formula  case  functional  result
transition state for formation of Ir(SiCl3)(CO)3 and HCl from IrCl(CO)3 and SiHCl3 by homogeneous vapor-phase silylation  2-step reaction in the singlet state, step 1  ωB97X-D3(BJ)  r(Ir–Cl) of the scissile bond 2.40 Å; Ir-Cl Mayer bond order (bond broken by the reaction) 0.69; r(H–Si) of the scissile bond 1.58 Å; H-Si Mayer bond order (bond broken by the reaction) 0.75; r_Ir–Si (bond formed during the reaction) 2.57 Å; Mayer bond order (MBO) of the Ir–Si bond created during the reaction 0.36
pre-reaction complex for the gas-phase abstraction reaction IrCl(CO)3 + SiCl3 → Ir(CO)3 + SiCl4  multiplicity = 2  ωB97X-D3(BJ)  r(Ir–Cl) of the scissile bond 2.34 Å; Ir-Cl Mayer bond order (bond broken by the reaction) 0.77; r_Si–Cl (bond formed during the reaction) 3.33 Å; Mayer bond order (MBO) of the Si–Cl bond created during the reaction 0.06